First-principles data

Calculations on YMoO3 (space group Pnma) with r2SCAN+U+rVV10 yield a degree of elongation of the equilibrium particle shape of 1.01, an ECS flatness of 1.034, a relative area of the most exposed facet family in the Wulff construction of 50 %, a surface energy weighted by Wulff facet area fractions of 1.90 J/m^2, a 5 nm particle formation energy of -2.800 eV per atom and a sphericity of the Wulff shape of 0.95. Calculations on Li5Sr3Cd2 (space group Cmmm) with r2SCAN+rVV10 yield a calculated density of 2.83 g/cm³, an energy above the lowest-energy combination of other phases of 44 meV/atom, an atomization energy per atom of 1.75 eV per atom and a DOS at E_F of 0.49 per eV per atom.